| Compound | System | Theory | Remark | ε(+5/+4) − E_VBM, a-HfO₂ [eV] |
|---|---|---|---|---|
| near-interfacial V_O defect with one N atom added, a-HfO₂ on a-SiO₂ | 2.0 Å into the amorphous HfO2 from interface 1 | HISS | one site in one model; the passivant doesn't stay bonded at the defect; the defect moves or rebonds away from this site; a nearby site is lower; a lower state of another sort isn't counted; includes a wider rearrangement of the stack; an unsure charge correction; the same calculation in HSE06 missed its lab check | 1.20 |